α-quartz SiO2 (0001) face, 9.7 geminal silanols per square nanometre, after adding 0.7 HF units per square nanometre, recoil ejection of SiF(OH) from the surface, 18.82 eV recoil of SiF(OH) as a whole along the outward surface normal, 2 Si-O bonds to the surface, Si 3.17 Å below the highest atom, 1.44 nm² cell, 0 K, single trajectory, departing fragment = kicked atoms plus any ligands still attached, minus any atoms that broke away by r²SCAN molecular dynamics (remark: may be off, as the trajectory didn't conserve energy well) -> kinetic energy of the departing fragment along the normal (at 7.22 fs) 15.92 eV, kinetic energy of the departing fragment along the normal (at 14.74 fs) 11.29 eV, kinetic energy of the departing fragment along the normal (at 24.45 fs) 6.44 eV, kinetic energy of the departing fragment along the normal (at 38.94 fs) 2.28 eV, kinetic energy of the departing fragment along the normal (at 62.89 fs) 0.87 eV, kinetic energy of the departing fragment along the normal (at 95.36 fs) 0.57 eV